First-principles data

## BiIn₃S₆ (P2₁/m)
r2SCAN+rVV10 results
volume: 23.1 A^3/atom

## CaO₅V₃ (Cmcm)
r2SCAN+rVV10 results
formation energy from the elements: -2.79 eV/atom

## Ir₂P₂Sr (P3₂21)
HSE06 hybrid DFT results
computed min. direct gap: 0.64 eV

## spiroffite-type Co₂O₈Te₃
r2SCAN+U results
computed electronic band gap: 3.23 eV

## Pt6ZnIn (P4/mmm)
Eliashberg theory (on r2SCAN's linear response, with PBEsol's spin-orbit correction) results
electron–phonon coupling constant times mean square phonon energy (r2SCAN, including any spin–orbit correction): 77 meV²
logarithmic average phonon frequency ω_log in r2SCAN, including any spin-orbit correction: 10.3 meV

## MgSe₃Zn₂ (Cc)
derived from AMSET without the carriers' screening of phonons (r2SCAN's bands fitted to HSE06's, with spin-orbit coupling), and from the phonons' Boltzmann equation (r2SCAN+rVV10) results
dimensionless figure of merit at 900 K, optimised over electron concentration, with the phonon thermal conductivity scaled from 300 K: 0.125

## YZrN2 (R-3m)
Meep, on r2SCAN results
extinction ratio of the wire grid at 365 nm: 6.8 dB
transmission of the wire grid at 365 nm: 79 %

## hexagonal Li₂O₂
strained cells' levels (r2SCAN, without spin-orbit coupling) results
hole deformation potential: 1.3 eV